First-principles data

When a-HfSiOxNy (Hf:Si = 62:38, O:N = 50:50) is calculated with r2SCAN+rVV10 (remark: a learned potential made the glass; this method failed its lab check; its conductivities tend to be low), the 100 K thermal conductivity by the Allen-Feldman (AF) method is 0.314 W/mK, the 150 K thermal conductivity by the Allen-Feldman (AF) method is 0.430 W/mK, the 200 K thermal conductivity by the Allen-Feldman (AF) method is 0.523 W/mK, the 250 K thermal conductivity by the Allen-Feldman (AF) method is 0.596 W/mK, the 400 K thermal conductivity by the Allen-Feldman (AF) method is 0.725 W/mK and the 500 K thermal conductivity by the Allen-Feldman (AF) method is 0.770 W/mK.